compound, space group, system, theory, remark, result
double perovskite Ba2ZnUO6, -, electrons, HSE06 with spin–orbit coupling, "The electrons are so heavy that they may hop rather than move in bands, which the calculation assumes", Seebeck coefficient at 300 K (doping 1e+18 per cm³) -814 μV/K; Seebeck coefficient at 300 K (doping 1e+19 per cm³) -616 μV/K; Seebeck coefficient at 300 K (doping 1e+20 per cm³) -417 μV/K; Seebeck coefficient at 300 K (doping 1e+21 per cm³) -213 μV/K
C2H3AgN4, "C2/c, no. 15", electrons, r²SCAN with spin–orbit coupling, -, Seebeck coefficient at 300 K (doping 1e+18 per cm³) -565 μV/K; Seebeck coefficient at 300 K (doping 1e+19 per cm³) -368 μV/K; Seebeck coefficient at 300 K (doping 1e+20 per cm³) -181 μV/K; Seebeck coefficient at 300 K (doping 1e+21 per cm³) -50 μV/K
Ba2Ca3Bi4, "P21/c, no. 14", holes, HSE06 with spin–orbit coupling, -, Seebeck coefficient at 300 K (doping 1e+18 per cm³) 475 μV/K; Seebeck coefficient at 300 K (doping 1e+19 per cm³) 283 μV/K; Seebeck coefficient at 300 K (doping 1e+20 per cm³) 107 μV/K; Seebeck coefficient at 300 K (doping 1e+21 per cm³) 13 μV/K
Ba2BiInO6, "Fm-3m, no. 225", holes, HSE06 with spin–orbit coupling, -, Seebeck coefficient at 300 K (doping 1e+18 per cm³) 666 μV/K; Seebeck coefficient at 300 K (doping 1e+19 per cm³) 468 μV/K; Seebeck coefficient at 300 K (doping 1e+20 per cm³) 273 μV/K; Seebeck coefficient at 300 K (doping 1e+21 per cm³) 106 μV/K
K3HoV2O8, "P-3m1, no. 164", holes, r²SCAN with spin–orbit coupling, -, Seebeck coefficient at 300 K (doping 1e+18 per cm³) 763 μV/K; Seebeck coefficient at 300 K (doping 1e+19 per cm³) 565 μV/K; Seebeck coefficient at 300 K (doping 1e+20 per cm³) 367 μV/K; Seebeck coefficient at 300 K (doping 1e+21 per cm³) 173 μV/K
Sr4SbPO, "I4mm, no. 107", holes, HSE06 with spin–orbit coupling, -, Seebeck coefficient at 300 K (doping 1e+18 per cm³) 475 μV/K; Seebeck coefficient at 300 K (doping 1e+19 per cm³) 279 μV/K; Seebeck coefficient at 300 K (doping 1e+20 per cm³) 102 μV/K; Seebeck coefficient at 300 K (doping 1e+21 per cm³) 35 μV/K
K2PdBr4, "P4/mmm, no. 123", electrons, HSE06 with spin–orbit coupling, -, Seebeck coefficient at 300 K (doping 1e+18 per cm³) -511 μV/K; Seebeck coefficient at 300 K (doping 1e+19 per cm³) -315 μV/K; Seebeck coefficient at 300 K (doping 1e+20 per cm³) -140 μV/K; Seebeck coefficient at 300 K (doping 1e+21 per cm³) -37 μV/K
beta-CdUO4, -, holes, HSE06 with spin–orbit coupling, -, Seebeck coefficient at 300 K (doping 1e+18 per cm³) 767 μV/K; Seebeck coefficient at 300 K (doping 1e+19 per cm³) 568 μV/K; Seebeck coefficient at 300 K (doping 1e+20 per cm³) 371 μV/K; Seebeck coefficient at 300 K (doping 1e+21 per cm³) 181 μV/K
Ga2TeS4, I4/m, electrons, HSE06 with spin–orbit coupling, -, Seebeck coefficient at 300 K (doping 1e+18 per cm³) -549 μV/K; Seebeck coefficient at 300 K (doping 1e+19 per cm³) -353 μV/K; Seebeck coefficient at 300 K (doping 1e+20 per cm³) -179 μV/K; Seebeck coefficient at 300 K (doping 1e+21 per cm³) -66 μV/K
Al(IO3)3, "P63, no. 173", holes, HSE06 with spin–orbit coupling, "The holes are so heavy that they may hop rather than move in bands, which the calculation assumes", Seebeck coefficient at 300 K (doping 1e+18 per cm³) 738 μV/K; Seebeck coefficient at 300 K (doping 1e+19 per cm³) 540 μV/K; Seebeck coefficient at 300 K (doping 1e+20 per cm³) 341 μV/K; Seebeck coefficient at 300 K (doping 1e+21 per cm³) 138 μV/K
InAl2N3, "Cc, no. 9", electrons, r²SCAN with spin–orbit coupling, -, Seebeck coefficient at 300 K (doping 1e+18 per cm³) -316 μV/K; Seebeck coefficient at 300 K (doping 1e+19 per cm³) -138 μV/K; Seebeck coefficient at 300 K (doping 1e+20 per cm³) -38 μV/K
Zn3Al2SeS5, "R3, no. 146", electrons, r²SCAN with spin–orbit coupling, -, Seebeck coefficient at 300 K (doping 1e+18 per cm³) -309 μV/K; Seebeck coefficient at 300 K (doping 1e+19 per cm³) -132 μV/K; Seebeck coefficient at 300 K (doping 1e+20 per cm³) -41 μV/K
Sr2NH, "R-3m, no. 166", electrons, HSE06 with spin–orbit coupling, -, Seebeck coefficient at 300 K (doping 1e+18 per cm³) -544 μV/K; Seebeck coefficient at 300 K (doping 1e+19 per cm³) -347 μV/K; Seebeck coefficient at 300 K (doping 1e+20 per cm³) -164 μV/K; Seebeck coefficient at 300 K (doping 1e+21 per cm³) -50 μV/K
CoAuS2, "P63/mmc, no. 194", electrons, r²SCAN with spin–orbit coupling, "The undoped crystal's own electrons and holes change the coefficient by 10 μV/K or more up to 10¹⁹ per cm³ at 600 K and up to 10²⁰ at 900 K, and the second set's often at heavier doping and lower temperature too. Those values hang on the gap, and on giving electrons and holes the same relaxation time. r2SCAN usually makes a gap too narrow. HSE06 gives these bands a gap of 1.17 eV", Seebeck coefficient at 300 K (doping 1e+18 per cm³) -590 μV/K; Seebeck coefficient at 300 K (doping 1e+19 per cm³) -393 μV/K; Seebeck coefficient at 300 K (doping 1e+20 per cm³) -205 μV/K; Seebeck coefficient at 300 K (doping 1e+21 per cm³) -84 μV/K
NaIO3, "Pnma, no. 62", electrons, HSE06 with spin–orbit coupling, -, Seebeck coefficient at 300 K (doping 1e+18 per cm³) -603 μV/K; Seebeck coefficient at 300 K (doping 1e+19 per cm³) -406 μV/K; Seebeck coefficient at 300 K (doping 1e+20 per cm³) -214 μV/K; Seebeck coefficient at 300 K (doping 1e+21 per cm³) -69 μV/K
PbPtF6, R-3m, electrons, HSE06 with spin–orbit coupling, -, Seebeck coefficient at 300 K (doping 1e+18 per cm³) -440 μV/K; Seebeck coefficient at 300 K (doping 1e+19 per cm³) -247 μV/K; Seebeck coefficient at 300 K (doping 1e+20 per cm³) -93 μV/K; Seebeck coefficient at 300 K (doping 1e+21 per cm³) -39 μV/K
TeF4, "P212121, no. 19", electrons, r²SCAN with spin–orbit coupling, -, Seebeck coefficient at 300 K (doping 1e+18 per cm³) -611 μV/K; Seebeck coefficient at 300 K (doping 1e+19 per cm³) -415 μV/K; Seebeck coefficient at 300 K (doping 1e+20 per cm³) -233 μV/K; Seebeck coefficient at 300 K (doping 1e+21 per cm³) -93 μV/K
pavonite (AgBi3S5), -, holes, r²SCAN with spin–orbit coupling, "The undoped crystal's own electrons and holes change the coefficient by 10 μV/K or more up to 10¹⁹ per cm³ at 600 K and up to 10²⁰ at 900 K, and the second set's often at heavier doping and lower temperature too. Those values, of which some even have their sign reversed, hang on the gap, and on giving electrons and holes the same relaxation time. r2SCAN usually makes a gap too narrow. HSE06 gives these bands a gap of 0.64 eV", Seebeck coefficient at 300 K (doping 1e+18 per cm³) 478 μV/K; Seebeck coefficient at 300 K (doping 1e+19 per cm³) 286 μV/K; Seebeck coefficient at 300 K (doping 1e+20 per cm³) 139 μV/K; Seebeck coefficient at 300 K (doping 1e+21 per cm³) 71 μV/K
ThZr2F12, "C2/m, no. 12", holes, r²SCAN with spin–orbit coupling, "The holes are so heavy that they may hop rather than move in bands, which the calculation assumes", Seebeck coefficient at 300 K (doping 1e+18 per cm³) 829 μV/K; Seebeck coefficient at 300 K (doping 1e+19 per cm³) 631 μV/K; Seebeck coefficient at 300 K (doping 1e+20 per cm³) 432 μV/K; Seebeck coefficient at 300 K (doping 1e+21 per cm³) 232 μV/K
InSbTe2, R3m, electrons, HSE06 with spin–orbit coupling, -, Seebeck coefficient at 300 K (doping 1e+18 per cm³) -10 μV/K; Seebeck coefficient at 300 K (doping 1e+19 per cm³) -24 μV/K; Seebeck coefficient at 300 K (doping 1e+20 per cm³) -56 μV/K; Seebeck coefficient at 300 K (doping 1e+21 per cm³) -40 μV/K
HfTiO4, "P-1, no. 2", electrons, r²SCAN with spin–orbit coupling, "The electrons are so heavy that they may hop rather than move in bands, which the calculation assumes", Seebeck coefficient at 300 K (doping 1e+18 per cm³) -778 μV/K; Seebeck coefficient at 300 K (doping 1e+19 per cm³) -579 μV/K; Seebeck coefficient at 300 K (doping 1e+20 per cm³) -382 μV/K; Seebeck coefficient at 300 K (doping 1e+21 per cm³) -192 μV/K
ZnGa2Te3Se, P1, electrons, HSE06 with spin–orbit coupling, -, Seebeck coefficient at 300 K (doping 1e+18 per cm³) -312 μV/K; Seebeck coefficient at 300 K (doping 1e+19 per cm³) -135 μV/K; Seebeck coefficient at 300 K (doping 1e+20 per cm³) -66 μV/K
kesterite Cu2ZnSnSe4, "I-4, no. 82", electrons, r²SCAN with spin–orbit coupling, "The undoped crystal's own electrons and holes change the coefficient by 10 μV/K or more up to 10¹⁸ per cm³ at 300 K, up to 10¹⁹ at 600 K and up to 10¹⁹ at 900 K, and the second set's often at heavier doping and lower temperature too. Those values hang on the gap, and on giving electrons and holes the same relaxation time. r2SCAN usually makes a gap too narrow. HSE06 gives these bands a gap of 0.75 eV", Seebeck coefficient at 300 K (doping 1e+18 per cm³) -97 μV/K; Seebeck coefficient at 300 K (doping 1e+19 per cm³) -56 μV/K; Seebeck coefficient at 300 K (doping 1e+20 per cm³) -60 μV/K
SrSn4Te5, "Immm, no. 71", holes, HSE06 with spin–orbit coupling, -, Seebeck coefficient at 300 K (doping 1e+18 per cm³) 258 μV/K; Seebeck coefficient at 300 K (doping 1e+19 per cm³) 116 μV/K; Seebeck coefficient at 300 K (doping 1e+20 per cm³) 92 μV/K; Seebeck coefficient at 300 K (doping 1e+21 per cm³) 26 μV/K